Simulation summary

Within DFT-r2SCAN, monoclinic Sr$_2$RuFeO$_6$ (C2/m, #12) is found to have a cell volume per atom of 12.1 Å³ per atom.